DFT results

bare GaAs (110) substrate / HSE06 ΔSCF on r²SCAN+rVV10 geometries (remark: its calibration, in a metal, may not carry over) / bulk-like Ga 2p3/2 binding energy at about 4 Å depth (vacuum-level reference, calibrated using one measured line): 1121.84 eV / bulk-like As 3d5/2 binding energy at about 4 Å depth (vacuum-level reference, calibrated using one measured line): 45.74 eV
CH₂C(CH₂)NH₂* → CH₂C(CH₂)NH* + H* on Cu(111) / r²SCAN+rVV10//rev-vdW-DF2 (remark: not checked against measurements) / reaction energy with each species adsorbed separately: 0.45 eV
reaction 3 RhH(PF3)4(g) + 4 SiH4(g) → Rh3Si4(s) + 12 PF3(g) + 19/2 H2(g) / r²SCAN+rVV10//rev-vdW-DF2 (remark: this method missed its lab check, putting depositions too far uphill) / ΔE_el for the reaction: 2.46 eV / Δ_rG at 200 °C, p_i = 1 bar for every gas: -8.03 eV / Δ_rG at 300 °C, p_i = 1 bar for every gas: -10.00 eV / Δ_rG at 400 °C, p_i = 1 bar for every gas: -11.95 eV
reduced-density amorphous InGaZnO₄ (ρ = 5.24 g cm⁻³), O atom (bonded to 3 In and 1 Zn; 3.28 Å from the defect) at an O vacancy (charge +2; the missing O was bonded to 2 In and 1 Ga; nearest metals In at 2.4 Å, Ga at 2.5 Å, In at 2.6 Å, Ga at 3.2 Å and In at 3.4 Å) / r2SCAN (remark: such values missed their lab check; a learned potential made the glass) / C_Q (e²qQ/h) of ¹⁷O: 2.96 MHz / quadrupolar asymmetry: 0.80
hafnium nitride in Fm-3m, Zn_Hf / PBEsol on r²SCAN geometries (remark: not checked against measurements) / Zn impurity formation energy, referenced to bulk Zn and bulk Hf: 3.59 eV
Pca2_1 Hf₀.₅Zr₀.₅O₂:(La,Sc) with 3.12% La and 3.12% Sc on the cation sublattice and 1.56% charge-compensating V_O on the O sublattice, stress-free, one quasi-random Hf15Zr15LaScO63 cell / r2SCAN (remark: not checked against measurements) / cell length a: 5.274 Å / unit-cell edge b: 5.058 Å / unit-cell edge c: 5.101 Å
perovskite-type BaTiO₃, (111) film at +2% biaxial strain, space group Cm, pseudocubic axes a ≤ b ≤ c / PBEsol (remark: not checked against measurements) / a-axis length: 4.022 Å / cell parameter along the b axis: 4.042 Å / cell parameter along the c axis: 4.042 Å / cell volume per formula unit: 65.68 Å^3 / avg. ∠M–X–M (X = anion linking MX₆ octahedra): 170.4 deg / maximum lattice angle deviation from 90°: 1.1 deg
W_Nb substitutional defect in amorphous NbN, mean over sites / RPBE on r²SCAN geometries (remark: not checked against measurements; a learned potential made the glass) / energy of substitution with W and Nb chemical potentials taken from the bulk elements: 1.65 eV
gaseous Fe(CO)(NO)⁺, triplet, cation of: carbonyl(nitrosyl)iron / PBE0-D3(BJ)//ωB97X-D3(BJ) (remark: a ground state's spin is unsure) / quintet-state electronic energy with respect to the triplet state: 0.32 eV
β-Si3N4(0001) with 6.0 Si-H and 6.0 NH per nm², etch step (*N)2(*NH)SiH + HF(g) + H2O(g) → (*N)2(*NH)SiF + H2(g) + H2O(g) (HF replacing H, with H2O as the proton's relay), 1.50 nm² cell / transition-state theory on ωB97M-V//r²SCAN+rVV10 with a CCSD(T) cluster correction (remark: r2SCAN+rVV10 missed its lab check on barriers) / log10 of the rate constant (s⁻¹) from the adsorbed state at 25 °C: -19.1 / log10 of the rate constant (s⁻¹) from the adsorbed state at 250 °C: -6.0 / log10 of the rate constant (s⁻¹) from the adsorbed state at 600 °C: 1.0
gaseous LaEtCl2, name: dichloro(ethyl)lanthanum / ωB97M-V//ωB97X-D3(BJ) / La 6s component of the MO hosting the attached electron after geometry relaxation of the anion: 41 % / La 5d component of the MO hosting the attached electron after geometry relaxation of the anion: 38 % / fraction of the relaxed anion's excess-electron orbital outside the occupied free-atom shells: 20 % / excess-electron orbital RMS radius (optimised anion): 2.5 Å
ferroelectric orthorhombic (Pca2_1) Hf₀.₅Zr₀.₅O₂ with 3.12% uncompensated oxygen vacancies (per O site), (111) film at +2% biaxial strain, one quasi-random Hf16Zr16O62 cell / HSE06 on r²SCAN+rVV10 geometries (remark: not checked against measurements) / calculated band-gap energy (counting any defect levels): 2.26 eV
aqueous cleavage of the Si-O bond of Si(C2H5)(OH)2-OSiH3 (a cluster model of a low-k film or a silane's monolayer) by HF, 3 further explicit waters, etchant at 1 mol/L, associative path / PBE0-D3(BJ)/SMD//B3LYP-D4 (remark: this method missed its lab check) / activation free energy at 25 °C (largest rise from the reactants or any earlier minimum): 69.1 kJ/mol / log10 of the pseudo-first-order Eyring rate constant per bond in s⁻¹ at 25 °C and 1 mol/L etchant: 0.7
extra H atom at an interstitial site near the amorphous HfO₂/amorphous Al₂O₃ interface, 0.8 Å into the amorphous Al2O3 from interface 2, bonded to 1 O at charge +1, bonded to 2 Hf at charge -1, Fermi level at the VBM of amorphous HfO2, against H2 molecules / r2SCAN (remark: one site in one model; the H stays a proton, with its electrons on the stack's own atoms; a charge may be bound only by the small cell; not checked against measurements) / defect formation energy in charge state 0: 2.05 eV
Si(100)-(2×1), with one Cl on each dimer atom, reaction SiH3Me → SiH2Me* + H* (opening one of the surface's Si-Si bonds; SiH3Me = methylsilane), 1.18 nm² cell, gas at 10 Pa / transition-state theory on ωB97M-V//r²SCAN+rVV10 (remark: r2SCAN+rVV10 missed its lab check on sticking probabilities; a higher saddle may lie on the way; the product can fall back, so it assumes a further step that takes 1 s; with estimated vibrations) / log10(net TOF / s⁻¹) at 150 °C, without competing reactions: -25.1 / log10(net TOF / s⁻¹) at 250 °C, without competing reactions: -20.2 / log10(net TOF / s⁻¹) at 350 °C, without competing reactions: -17.9 / log10(net TOF / s⁻¹) at 450 °C, without competing reactions: -17.1
zirconium nitride in Fm-3m, Ni_N, rich limits set by the pure elements or spontaneous vacancies, ignoring other compounds / optB86b-vdW on r²SCAN geometries (remark: not checked against measurements) / defect formation energy of dissolved Ni, Zr-rich chemical potentials, bulk Ni reference: 1.32 eV / defect formation energy of dissolved Ni, N-rich chemical potentials, bulk Ni reference: 4.14 eV
Pt(111) at a terrace loading of 3.7 F/nm², etch step *PtF + *F → PtF2(g) (the Pt is an adatom, and takes F from the terrace), 1.07 nm² cell / r²SCAN+rVV10 (remark: its electronic state is in doubt) / Pt-F separation at the saddle point (bond formed in the reaction): 1.99 Å / lower bound on the magnitude of the transition-state imaginary frequency: 35 cm^-1
Ga–As hydrolysis (cluster: Ga(OH)₂(H₂O)-AsH₂, model for: GaAs, reagent and solvent: water), 2 further explicit waters, in pure water, hydrolysis / ωB97M-V/C-PCM//B3LYP-D4 (remark: this method missed its lab check; includes the metal's uptake of water; the metal may hold too few waters) / ΔG of the reactant complex vs. separated reactants (25 °C): -11.4 kJ/mol / relative Gibbs free energy of transition state 1 (H transfer, 25 °C, separated reactants = 0): 80.3 kJ/mol / free energy of the intermediate with respect to the isolated reactants at 25 °C (bond unbroken, no new group on the metal center except water): 51.2 kJ/mol / ΔG of the product complex vs. separated reactants (25 °C): 12.7 kJ/mol
free-standing (001) slab of polar orthorhombic (Pca21) HfO₂ with 5 cation layers, polar axis c, bare, faces named by its polarization as cut / PBEsol on r²SCAN+rVV10 geometries (remark: not checked against measurements) / energy of the parent bulk crystal relative to the bulk monoclinic (P21/c) phase: 60.0 meV per cation
elementary step RhF* → Rh* + F* on Rh(111) in the presence of 23.8 preadsorbed B* per nm², 1.01 nm² cell / harmonic transition-state theory on RPBE//rev-vdW-DF2 (remark: the surface itself rearranges; the layer rearranges into a lower form than its reference; an adsorbed state may be short-lived; the layer has a lower arrangement that the search missed; the saddle has no imaginary mode on a rigid slab; counts from the reactant's rearranged layer) / base-10 logarithm of the per-site reverse rate constant in s⁻¹ at 300 °C and unit coverages: -2.6
gas-phase reaction Pb(NMe2)4 → PbH(NMe2)3 + MeN=CH2 / r²SCAN-D4//PBE0-D3(BJ) (remark: not checked against measurements; the program warned about an electronic state) / single-step enthalpy barrier at 298 K: 92.5 kJ/mol
Rh2Si-terminated MnP-type RhSi(101) / 7.7 O atoms per nm² / Rh2Si-terminated MnP-type RhSi(101) junction, listed from the bottom up, close-packed rows parallel, the two leads twinned / r2SCAN (remark: this method missed its lab check; an idealized interface; the parted faces rebuild; a lower structure may exist) / W_sep at the weakest cut: 2.27 J/m²
substrate-free ZrO₂ film 5 cation layers thick, cut parallel to the (010) plane of the non-polar Pbcn crystal, indexed on a 5.0 × 5.6 × 5.2 Å cell, bare / one-shot HSE06 on r²SCAN+rVV10 orbitals and geometries (remark: not checked against measurements; the Pbcn crystal isn't quite a minimum; it may have no barrier to the lower form; only metastable; the k-mesh can miss a band edge) / electron affinity from the bulk band edge for the surface with the higher vacuum level: -0.39 eV / electron affinity measured from the bulk E_C to the lower of the two surface vacuum levels: -0.42 eV
tetragonal ZrO₂:Ti (P42/nmc, Ti at 12.5% of cations), clamped to the polar phase's (001) plane at 0% biaxial strain, in its own lowest orientation, one quasi-random Zr28Ti4O64 cell / r²SCAN+rVV10 (remark: the tetragonal cell is distorted, and is tetragonal only on average) / mean Born effective charge on Ti atoms: 5.32 e / mean Born effective charge on Zr atoms: 5.46 e / mean Born effective charge on O atoms: -2.72 e
rearranged form of bare β-Ga2O3(010), after adsorbing 15.3 HCl per nm², removal of one surface atom as H2O(g), 1.37 nm² cell / rev-vdW-DF2//r²SCAN+rVV10 (remark: not checked against measurements; a rebuilt layer, which a real surface needn't reach; an upper bound) / removal energy at the easiest site found, with any ligands taken from the surface: 0.95 eV
α-aluminum oxide in R-3c, Li_Al, charge -2, no free-carrier scattering, 1e20 defects/cm³, averaged over directions / r²SCAN + T-matrix and Boltzmann transport (remark: this method missed its lab check on dopants that give free carriers) / κ_L (300 K, defect mass perturbation only): 38.3 W m⁻¹ K⁻¹
monoclinic Hf₀.₅Zr₀.₅O₂ of space group P21/c doped with La (3.12% of cation sites) and Ga (3.12% of cation sites), compensated by vacancies on 1.56% of O sites, stress-free, one quasi-random Hf15Zr15LaGaO63 cell / r2SCAN / average low-frequency dielectric constant at constant strain: 19.6 / minimum principal value of the static relative permittivity tensor at fixed strain: 16.6 / intermediate principal clamped static permittivity ε^S: 20.5 / ε_max^S (static, largest principal value): 21.6
OSG (SiCOH) with two methyl groups per three Si atoms (modeled as Si₂₇C₁₈O₄₅H₅₄), reaction Si-CH3 + H2 → Si-H + CH4 of one molecule with one Si-CH3 bond, at one 1.84 Å bond picked as typical, with the attacked Si bonded to 3 O and 1 C, and the leaving C to 3 H and 1 Si at angles of 110°, 110° and 111° to the bond / PBE0-D3(BJ) on r²SCAN+rVV10 geometries (remark: not checked against measurements; the glass is a bond-switching model) / pre-reactive complex energy relative to the separated reactants (free molecule and empty glass): -0.14 eV
4H-SiC in P63mc, Zn on C's site, 4H polytype, hexagonal (h) C site, charge -1, 1 unpaired electron, no free-carrier scattering, averaged over directions / PBEsol (partly with r²SCAN force constants) + T-matrix and Boltzmann transport (remark: the same calculation in r2SCAN missed its lab check on dopants that give free carriers; the defect's scattering is probably a little low; leaves out scattering by the defect's spin or reorientation; rough, as its electronic state depends on the k-points; sensitive to a small gap between the defect's levels) / critical defect concentration for a 10% drop in κ_L at room temperature: 7.6e+17 cm^-3 / critical defect concentration for a 50% drop in κ_L at room temperature: 1.8e+19 cm^-3
a-InZnO (In:Zn = 1:3), O atom (bonded to 1 In and 3 Zn; 3.23 Å from the defect) at interstitial H (charge -1; as H on metal; nearest metals Zn at 1.7 Å, Zn at 1.7 Å, Zn at 2.9 Å, In at 2.9 Å and Zn at 3.1 Å) / HSE06 on r²SCAN geometries (remark: such values missed their lab check; a learned potential made the glass; usually not the lowest form at this charge) / C_Q (e²qQ/h) of ¹⁷O: 4.65 MHz
clean tungsten (110) surface, reaction HfCl4 → HfCl3* + Cl* at a full inhibitor layer of 1,2,4-triazole (bound by triazole → C2H3N3*; 2.7 per nm²), less one molecule per cell,, 1.48 nm² cell, gas at 10 Pa / transition-state theory on optB88-vdW//r²SCAN+rVV10 (remark: not checked against measurements; an unconfirmed saddle; with estimated vibrations) / k_B T² d ln k/dT for the reaction from the adsorbed state at 250 °C: 0.20 eV / log10 of the rate constant from the adsorbed state in s⁻¹ at 250 °C: 11.2 / decadic logarithm of the reverse reaction rate constant, k in s⁻¹, at 250 °C: 12.6 / log10 of the site-normalized forward reaction rate in s⁻¹ at 250 °C, treating the reaction as irreversible: 4.1
clean ruthenium (0001) surface, tetrakis(dimethylamido)hafnium adsorbed on a full inhibitor layer of thiophene (bound by thiophene → C4H4S*; 2.5 per nm²), 1.57 nm² cell / rev-vdW-DF2//r²SCAN+rVV10 (remark: not checked against measurements) / adsorption energy for molecular (undissociated) adsorption, negative if favourable: -0.80 eV